DFT results

crystal, symmetry, functional, result
monoclinic Li2NpPuS4, P2/m, r2SCAN, volume 21.6 Å³ per atom
rhombohedral Na2SrSnS4, R3c, r2SCAN, electron occupation of the 5s subshell per tin atom 1.1; occupied Sn 5s band centre relative to the VBM -7.87 eV; electron occupation of the 5p subshell per tin atom 2.1; electron occupation of the 3p subshell per sulfur atom 5.0; occupied S 3p band centre relative to the VBM -1.35 eV